the aqueous equilibrium [Cu(H2O)4]⁺ + C2H2N3⁻ ⇌ [Cu(C2H3N3)(OH)] + 3 H2O (ligand, in any protonation state: 1,2,4-triazole) was studied in ωB97M-V/SMD//B3LYP-D4 with no outer waters (remark: this method missed its lab check; the method's mean absolute error on like measurements is 8.1 log units), where its binding constant expressed as log10 K at 25 °C equals 12.5 and its ΔG° of reaction at 25 °C equals -71.5 kJ mol⁻¹.
Within r2SCAN+rVV10, the band of the bend of OH bonded to Hf (mixed with the bend of OH bonded to two Hf; the lower in wavenumber of 2 such; one mode per cell) at the reacting site after the step O-H* + HfI4 → O-HfI3* + HI on hydroxylated monoclinic HfO2(-111) with terminal and bridging OH densities of 2.3 and 2.3 nm⁻² respectively (lateral cell size 1.3 nm²) (remark: such values missed their lab check in r2SCAN+rVV10; the product may have lower forms) is found to have a band position (harmonic approximation) of 665 cm^-1 and a harmonic frequency of the deuterated isotopologue (D replacing H) of 492 cm^-1.
Within LAK on r2SCAN geometries, an O atom (bonded to 2 In and 2 Ga; 3.55 Å from the defect) at interstitial H (charge +1; as a hydroxyl; nearest metals In at 2.6 Å, In at 2.7 Å, Ga at 2.8 Å, In at 2.8 Å and Ga at 2.9 Å) in amorphous In-Ga-O with In:Ga = 1:1 (remark: such values missed their lab check; a learned potential made the glass) is found to have a C_Q (e²qQ/h) of ¹⁷O of 2.94 MHz.
Within RPBE on r2SCAN geometries, vacancy-mediated Ru diffusion in Cu (Fm-3m, cubic) (substituting for Cu, as a complex with a vacant Cu site) is found to have a transition-state ruthenium magnetic moment of 0.35 μB.
An O atom (neighbours Zn at 1.80 Å (which has 3 O), Zn at 1.84 Å (3 O), In at 2.13 Å (6 O); 3.55 Å from the defect) at an O vacancy holding one H (charge +1; as H on metal; the missing O was bonded to 2 In and 1 Zn; nearest metals In at 1.7 Å, In at 2.4 Å, Ga at 3.1 Å, Zn at 3.3 Å and In at 3.6 Å) in amorphous InGaZnO4 of low density (4.75 g/cm³) was studied in HSE06 ΔSCF on r2SCAN geometries (remark: not checked against measurements; a learned potential made the glass; without the cell's charged background, about 0.2 eV higher per unit of positive charge), where its O 1s binding energy relative to the average for oxygen in the defect-free film equals 0.08 eV.
Within ωB97X-D3(BJ), gaseous Ag(PF3) (name: (trifluorophosphine)silver) is found to have a ZPVE of 0.246 eV, a lowest harmonic vibrational frequency of 52 cm^-1 and a maximum harmonic wavenumber ν̃_max of 883 cm^-1.
Within r2SCAN+rVV10, the reaction Hf(CH3)* + F* + Al(CH3)3(g) → Hf(CH3)2* + AlF(CH3)2(g) at a top Hf atom (originally bonded to 6 F) on amorphous HfOF2 (lateral cell area of 1.39 nm²) (remark: not checked against measurements; one site of one small amorphous model) is found to have an energy of reaction for ligand uptake of 0.39 eV.
Within rev-vdW-DF2//r2SCAN+rVV10, the etch step (*Si)2(*SiCl)SiCl + H2O(g) + H2O(g) → (*Si)2(*SiCl)Si(OH) + HCl(g) + H2O(g) (H2O replacing Cl, with a second H2O as the proton's relay) on (2×1)-reconstructed Si(100) surface with each dimer atom capped by a single Cl (periodic slab with a lateral area of 1.18 nm²) (remark: r2SCAN+rVV10 missed its lab check on barriers) is found to have a forward barrier from the adsorbed state of 0.26 eV, an energy of the transition state with respect to the infinitely separated reactants of -0.26 eV, an E_a,rev (from adsorbed products) of 0.36 eV and an overall activation energy (maximum energy rise from any state to any later state, desorption included) of 0.77 eV.
A Zn atom (neighbours O at 1.91, 1.93, 2.00 and 2.06 Å; nearest metal In at 2.84 Å) in amorphous In-Ga-Zn oxide (In:Ga:Zn = 10:1:1) (defect-free, quenched sample 3) was studied in r2SCAN (remark: not checked against measurements; a learned potential made the glass), where its initial-state Zn 1s core-level binding energy shift relative to the Zn average in the defect-free film equals 0.43 eV.
Within PBE0-D3(BJ) on r2SCAN+rVV10 geometries, the reaction Si-N + NH3 → Si-NH2 + H-N of one molecule with one Si-N bond in hydrogenated amorphous silicon carbonitride (SiCN:H) with 39% H (modelled as Si36N22C28H54) (at one 1.79 Å bond picked for a low product, with the attacked Si bonded to 4 N, and the leaving N to 3 Si at angles of 112° and 127° to the bond) (remark: not checked against measurements; the glass is a bond-switching model) is found to have an E(pre-reaction complex) − E(empty glass) − E(free molecule) of -0.39 eV.
the decomposition step of surface-bound cyclic CH(SiH3)CHCHCHCH to cyclic CH(SiH2)CHCHCHCH plus adsorbed H on Co/Si-terminated CoSi2(110) was studied in optB88-vdW//rev-vdW-DF2 (remark: the same calculation in rev-vdW-DF2 missed its lab check; it probably has a faster way to split; DFT didn't follow the whole path), where its intrinsic activation energy of the surface step, from the adsorbed reactant equals 0.18 eV and its transition-state energy referenced to the vapour-phase reactant equals -1.19 eV.
Si-terminated IrSi(011) slab (axes b < a < c) carrying adsorbed CHCCHCHCHC was studied in rev-vdW-DF2, where its net QTAIM charge on the adsorbate equals -2.18 e, its work function change upon adsorption at one adsorbate per 1.57 nm² equals -0.26 eV and its highest harmonic vibrational frequency of the adsorbate equals 3048 cm^-1.
Within DD-PBE0, amorphous indium zinc oxide (In:Zn = 1:5 in atomic ratio) with interstitial hydrogen (150-atom supercell, sample 5, E_F at the CBM, referenced to ½H2) (remark: a learned potential made the glass; not checked against measurements; includes a lasting rearrangement of the glass) is found to have a formation energy of the charge -1 defect at its most stable site as an OH group with two electrons trapped alongside of 0.19 eV.
Within rev-vdW-DF2, an ordered monolayer of the thiol C4H10S (R-SH → RS* + H*, R = butyl, H* on a surface anion) on bare rutile SnO2(110) (remark: not checked against measurements; sensitive to the slab's thickness; a small difference, which magnifies errors; at one density or more, the slab's gap closes, so charge may pass between its sides) is found to have a differential reaction energy per molecule from 3.11 to 4.66 molecules/nm² (negative = favorable) of -0.6 eV.
Within binary-encounter-Bethe (BEB) theory on Hartree-Fock orbitals with an ωB97M-V threshold, gaseous HfMe4 (name: tetramethylhafnium) (remark: not checked against measurements; Hartree-Fock's electronic state may differ from DFT's) is found to have a rate coefficient for ionization by electron impact (Maxwell–Boltzmann distribution, k_BT_e = 2 eV) of 5.7e-16 m³/s, a rate coefficient for ionization by electron impact (Maxwell–Boltzmann distribution, k_BT_e = 3 eV) of 4.3e-15 m³/s, a rate coefficient for ionization by electron impact (Maxwell–Boltzmann distribution, k_BT_e = 5 eV) of 2.6e-14 m³/s and a rate coefficient for ionization by electron impact (Maxwell–Boltzmann distribution, k_BT_e = 10 eV) of 1.3e-13 m³/s.
the gas-phase ion-pair dissociation e⁻ + SeOF4 → SeOF3⁺ + F⁻ + e⁻ was studied in r2SCAN-D4//ωB97X-D3(BJ) (remark: not checked against measurements), where its thermochemical threshold at 0 K equals 10.07 eV.